Simulation summary

Calculations on an O atom (bonded to 4 Zn; 3.66 Å from the defect) at an O vacancy holding one H (charge +1; as H on metal; the missing O was bonded to 1 Ga and 3 Zn; nearest metals Ga at 1.7 Å, Zn at 2.2 Å, Zn at 2.3 Å, Zn at 2.6 Å and Zn at 3.4 Å) in non-crystalline Ga-Zn oxide of metal composition Ga:Zn = 1:2 with LAK on r2SCAN geometries (remark: such values missed their lab check; a learned potential made the glass) yield a C_Q (e²qQ/h) of ¹⁷O of 3.77 MHz.
Calculations on an As dangling bond with one As, one Ga and one In back-bond near the Al2O3/As-terminated In0.5Ga0.5As(001) interface (1.4 Å into the In0.5Ga0.5As from interface 2, the lower As-terminated (001) face of In0.5Ga0.5As against Al2O3, total charge 0, reaction: As-H + H′2 → As-H′ + HH′) with HISS (remark: one path at one site in one model; an end point may not be fully relaxed; more than one step, with one saddle converged; not checked against measurements) yield a transition state (TS) energy with the non-interacting neutral passivated defect and H2 gas molecule as the reference of 1.20 eV.
With ωB97X-D3(BJ), we obtain for the product complex of the gas-phase protolysis Sc(acac)3 + HCl → Sc(acac)2Cl + Hacac (singlet; Hacac: acetylacetone (enol), acac: acetylacetonate) an entropy minus the summed entropies of the isolated reactants, all at 1 bar and 298 K of -137.0 J/(mol K) and a q_Hirshfeld (first reactant fragment) of 0.20 e.
With HISS, we obtain for an O dangling bond (backed by two Al) with F in place of the O near the interface of amorphous Al2O3 on monolayer MoS2 (2.1 Å into the amorphous Al2O3 from interface 2) (remark: one site in one model; shallow levels aren't counted) a most stable charge state from VBM to CBM of ML MoS2 of 0.00 e.
With TASK, we obtain for an N vacancy with added 2 F near the interface of SiO2 on GaN(1-100) (0.5 Å into the GaN from interface 1) (remark: one site in one model; a metastable level in HSE06; the same calculation in HSE06 missed its lab check) a trap energy ET − EV for the +1/0 transition, with respect to the GaN valence band of 3.04 eV.
Calculations on a C atom (in C4H10AlO; bonded to 3 H and Al) of the adsorbed product of the step O-H* + AlMe2(OiPr) → O-AlMe(OiPr)* + CH4 on OH- and H-passivated Ge(100)-2×1 (one of each per dimer, OH lining one side of the row and H the other) (coverage 0.78 per nm²) with r2SCAN ΔSCF on r2SCAN+rVV10 geometries (remark: its lab check passed, but had no case like this; the product may have lower forms) yield a C 1s BE (vs. E_vac of the adsorbate-free surface, one-point calibration to experiment) of 288.09 eV.
Calculations on the ligand transfer O* + GeF4 → O-GeF3* + F*, which hands F to a top Hf atom (originally bonded to 6 O) on clean (-111) facet of m-HfO2 (1.31 nm² cell) with rev-vdW-DF2//r2SCAN+rVV10 (remark: not checked against measurements; the ligand ends on another atom) yield a ΔE_rxn (separated reactants → product, most favourable site found) of -2.61 eV.
Calculations on gallium on the silicon site next to a silicon antisite on the carbon site (Ga(Si)–Si(C)) in 4H-carborundum (4H polytype, charge 0, Cs symmetry) with HSE06 at r2SCAN's lattice yield an average Si–Si bond length over 3 bonds to the defect Si of 2.153 Å.
Calculations on yttrium on a lattice site (Y(C)) in diamond (carbon) (charge +2, spin 3/2, about C3v symmetry, nucleus: C with 4 C at 1.51 to 1.57 Å and 1 Y at 2.39 Å, 1.51 Å from the atom with the most spin, mean of 3 alike) with HSE06 (remark: the ground state is unsure) yield a ¹³C hyperfine A-tensor eigenvalue closest to zero of -2.79 MHz, a ¹³C hyperfine tensor eigenvalue with the second-largest absolute value of -5.32 MHz, a ¹³C hyperfine principal value Azz (largest in magnitude) of -5.42 MHz and a core spin-polarisation contribution to the ¹³C Fermi contact term of 0.12 MHz.
With r2SCAN+rVV10, we obtain for the reaction O-H* + Al(acac)3 → O-Al(acac)2* + Hacac (first ligand exchange) on α-cristobalite SiO2(101) with a single-silanol surface concentration of 4.9 × 10¹⁴ cm⁻² (1.63 nm² cell) an outward dipole of the supercell after the reaction and removal of any gaseous by-product, minus that of the pre-reaction surface of 0.84 e Å.
Calculations on carbon on the oxygen site next to an oxygen monovacancy (C(O)–V(O)) in monoclinic gallium sesquioxide (on the O site with 4 Ga neighbours at a mean 2.01 Å and the O site with 3 Ga neighbours at a mean 1.87 Å, net spin 1 μB at charge -1 and 0 μB at charge -2, in a metastable form at charge -1) with r2SCAN (remark: one charge is never the lowest (negative U); the carrier changes its orbital on the way; the host also self-traps holes; from an extrapolated curve; such barriers missed their lab check, and real ones can be far lower) yield a classical hole capture barrier at charge -2 from the configuration coordinate diagram of 0.53 eV.
With rev-vdW-DF2, we obtain for Mo((CH3)3CN)2Cl2 adsorbed on Mo(110) precovered with 5.7 CH3 per nm² (1.75 nm² cell) (remark: a ligand has nearly left the adsorbed molecule) a shortest Mo(adsorbate)–Mo(surface) bond length of 2.56 Å, a shortest N–Mo bond length between adsorbate and surface of 2.02 Å, a shortest Cl–Mo bond length between adsorbate and surface of 2.52 Å, a longest C-C bond length in the adsorbate of 1.54 Å, a length of the longest Mo-N bond within the adsorbed species of 1.94 Å and a length of the longest C-N bond within the adsorbed species of 1.49 Å.
With optB88-vdW//rev-vdW-DF2, we obtain for HCl adsorbed on (110)-oriented, Al/Co-terminated CoAl after prior adsorption of 7.7 Cl atoms per nm² (0.91 nm² cell) (remark: the same calculation in rev-vdW-DF2 missed its lab check on clean surfaces) an adsorption energy (negative values indicate binding) of -0.26 eV and an adsorption energy difference from the bare surface (positive if weaker) of 0.02 eV.
Calculations on Pb-doped Si3Ge (P-4m2, 1.5×10²¹ cm⁻³, 12.5% of Ge sites substituted) (ordered alloy, periodic array of neutral dopants, at the undoped r2SCAN lattice, no spin-orbit coupling) with r2SCAN (remark: not checked against measurements) yield a conduction band velocity normalized to the undoped band's at the level one electron per dopant would reach (corrected for the dopant array's band folding) of 1.02, an unfolded conduction-band spectral weight at the Fermi level expected for one electron per dopant of 97 %, a Pb character of the CB (at EF for 1 e⁻ per dopant) of 5.5 % and a projected weight of the undoped conduction band on the atom to be replaced, at the level one electron per dopant would reach of 4.4 %.
With r2SCAN, we obtain for an O atom (bonded to 2 Ga and 1 Zn; 3.00 Å from the defect) (the higher in shift of 2 such) at an O vacancy holding one H (charge +1; as H on metal; the missing O was bonded to 1 In, 2 Ga and 1 Zn; nearest metals Ga at 1.8 Å, In at 2.3 Å, Ga at 2.8 Å, Zn at 2.9 Å and Zn at 3.2 Å) in amorphous phase of In-Ga-Zn-O with 1:4:1 cation stoichiometry (remark: not checked against measurements; a learned potential made the glass; without the cell's charged background, about 0.2 eV higher per unit of positive charge; with the core hole its sign may differ) an O 1s BE shift (initial state only) vs. mean O BE of the defect-free film of 0.37 eV and an O 1s binding energy shift in the initial-state approximation, relative to the same atom without the defect of 0.28 eV.
Calculations on (Zn, Hf)-codoped Al0.67Sc0.33N in the rocksalt structure (8.33% and 8.33% of cation sites, respectively) (stress-free, one quasi-random Al24Sc16Hf4Zn4N48 cell) with HSE06 on r2SCAN+rVV10 geometries (remark: the same calculation in r2SCAN+rVV10 missed its lab check) yield a ΔE vs. wurtzite (B4) of 67.6 meV per formula unit.
Calculations on zinc on the aluminum site next to hydrogen at an interstitial site (Zn(Al)–H(i)) in alpha-aluminum(III) oxide (#167) (net spin 1 μB at charge -1 and 0 μB at charge -2) with DD-r2SCAN (remark: one charge is never the lowest (negative U); the pair isn't bound at some charges) yield a configuration coordinate displacement ΔQ for the -1/-2 transition of 2.74 amu^½ Å and a largest single-atom relaxation between charge states -1 and -2 of 0.30 Å.
Calculations on gaseous BClBr2 (name: dibromochloroborane) with G0W0@ωB97X-D3(BJ)//ωB97X-D3(BJ) yield a binding energy of occupied level 1, counted from the highest, with levels of like energy grouped of 10.8 eV, a binding energy of occupied level 2, counted from the highest, with levels of like energy grouped of 11.3 eV, a binding energy of occupied level 3, counted from the highest, with levels of like energy grouped of 11.8 eV, a binding energy of occupied level 4, counted from the highest, with levels of like energy grouped of 12.1 eV, a binding energy of occupied level 5, counted from the highest, with levels of like energy grouped of 13.7 eV and a binding energy of occupied level 6, counted from the highest, with levels of like energy grouped of 14.8 eV.
With r2SCAN, we obtain for an O atom (bonded to 2 In and 2 Zn at 1.99 to 2.21 Å) in non-crystalline In-Zn oxide of metal composition In:Zn = 1:2 (defect-free, quenched sample 5) (remark: such values missed their lab check; a learned potential made the glass) a C_Q (e²qQ/h) of ¹⁷O of 2.88 MHz and an electric-field-gradient (EFG) asymmetry η of 0.58.
Calculations on an O atom (bonded to 3 In and 1 Ga; 3.58 Å from the defect) at an O vacancy with one H 2.2 Å away (charge -1; as H on metal; the missing O was bonded to 4 In; the metals nearest to the vacant site are In at 1.8 Å, In at 2.0 Å, In at 2.4 Å, In at 2.6 Å and In at 3.7 Å) in amorphous phase of In-Ga-Zn-O with 3:1:1 cation stoichiometry with HSE06 on r2SCAN geometries (remark: such values missed their lab check; a learned potential made the glass; it may ionize in a larger cell; metals trap two of the electrons, and in HSE06 such forms are almost never as stable as charge +1) yield a C_Q (e²qQ/h) of ¹⁷O of 2.63 MHz.
Calculations on the SiON wet-etch step in which H2F3⁻ cleaves the Si-N bond of the model cluster Si(OSiH3)(NH2)2-NHSiH3 in water (3 further explicit waters, etchant at 1 mol/L, associative path) with PBE0-D3(BJ)/SMD//B3LYP-D4 (remark: this method missed its lab check) yield a relative Gibbs energy of the pre-reactive complex (25 °C, separated reactants as zero) of 10.5 kJ/mol, a ΔG‡(TS1) vs. separated reactants (Si–F formation, 25 °C) of 31.3 kJ/mol, a Gibbs energy change from the separated reactants to the first intermediate (adduct) at 25 °C of -29.7 kJ/mol, a G_rel of the 2nd TS (H transfer, 25 °C, reference: reactants at infinite separation) of -20.9 kJ/mol, a G_rel of intermediate 2 (adduct, 25 °C, reference: reactants at infinite separation) of -42.4 kJ/mol and a ΔG(TS3, Si–F formation) vs. separated reactants at 25 °C of 1.0 kJ/mol.
Calculations on Si(OH)3-OH + H2O (H2SO4-assisted) in water, Si-O bond cleavage (3 further explicit waters, etchant at 1 mol/L, its parts already together, associative path) with ωB97M-V/SMD//B3LYP-D4 (remark: this method missed its lab check) yield a relative electronic energy of the product complex (separated reactants set to zero) of -45.1 kJ/mol.
With optB88-vdW//rev-vdW-DF2, we obtain for surface Rh(CH2CHCH2)(CO)2 splitting into Rh(CH2CHCH2)(CO) and CO, all adsorbed, on Al/Rh-terminated RhAl(110) precovered with 5.9 CH3 per nm² (1.01 nm² cell) (remark: the same calculation in rev-vdW-DF2 missed its lab check on clean surfaces' barriers; the saddle has no imaginary mode on a rigid slab) an activation energy (Ea) relative to the adsorbed reactant state of 0.35 eV, a transition-state energy relative to the gas-phase reactant of -1.75 eV and a change in transition-state energy from the clean surface, with both energies relative to the gas of 0.88 eV.
With r2SCAN+rVV10, we obtain for a lone Re ad-atom on W(100) (remark: the slab's magnetism may be an artefact) a nearest W neighbor distance at the minimum-energy binding site of 2.51 Å, a height above the topmost atom of the clean surface at the most stable adsorption site of 1.36 Å, an atoms-in-molecules (AIM) charge at the lowest-energy site of -0.80 e and an abs(ms) of the adatom from Hirshfeld partitioning, lowest-energy adsorption site of 0.01 μB.